## NbMn2Pt9 (#123)
r2SCAN meta-GGA results
spontaneous magnetization: 0.63 T
degree of spin polarisation at the Fermi energy: 21 %